{"formula": "orthorhombic Pd₂RhGe", "sg": "Fmmm", "xc": "r²SCAN", "elastic stiffness constant C44 [GPa]": 50.5, "elastic stiffness constant C55 [GPa]": 61.0, "elastic stiffness constant C66 [GPa]": 65.4}
{"formula": "orthorhombic Zr₂Cu₂Sn", "sg": "Cmmm", "xc": "r²SCAN", "elastic stiffness constant C44 [GPa]": 60.4, "elastic stiffness constant C55 [GPa]": 51.3, "elastic stiffness constant C66 [GPa]": 77.0}
{"formula": "tetragonal Ba₃Yb₂O₅Te", "sg": "P4/mmm", "xc": "r²SCAN", "elastic stiffness constant C11 [GPa]": 152, "elastic stiffness constant C12 [GPa]": 76.9, "elastic stiffness constant C13 [GPa]": 41.0, "elastic stiffness constant C33 [GPa]": 83.0, "elastic stiffness constant C44 [GPa]": 35.3, "elastic stiffness constant C66 [GPa]": 35.7}
{"formula": "hexagonal Ti (titanium)", "sg": "P6₃/mmc", "xc": "r²SCAN", "elastic stiffness constant C11 [GPa]": 177, "elastic stiffness constant C12 [GPa]": 109, "elastic stiffness constant C13 [GPa]": 58.2, "elastic stiffness constant C33 [GPa]": 177, "elastic stiffness constant C44 [GPa]": 44.4}